DFT results

When Cs2BeCrCl6 in P-1 is calculated with r2SCAN+rVV10, the largest atom-resolved magnetic moment is 3.37 μB, the magnetization is 0.00 T and the E(lowest non-FM order) − E(FM) is -70 meV per magnetic atom.